DFT results

monoclinic HfO2 (P21/c), interstitial Ru, net spin 1 μB at charge +3 and 2 μB at charge +2 by r2SCAN meta-GGA (remark: a lower electronic state was found; the spin is unsure; the host also self-traps holes; such energies were too low in their lab check) → vertical photoionization energy for hole emission from charge state +3 3.12 eV